Computed values

Ti-Pt-Pd compound TiPt6Pd (P4/mmm, No. 123), under 15 GPa pressure by PET-OMAD-S (machine-learned potential) => V/N 14.0 Å3/atom
platinum nickel silicide PtNiSi (F-43m, No. 216) by MS-PBEl => V/N 13.8 Å3/atom
Mn-Co-Al compound MnCo2Al (Fm-3m, No. 225), biaxially strained by +1.2% in the (111) plane by PBEsol => V/N 11.3 Å3/atom
Hf-Pt-Zn compound Hf4PtZn (P4/mmm, No. 123) by SOGGA => V/N 18.7 Å3/atom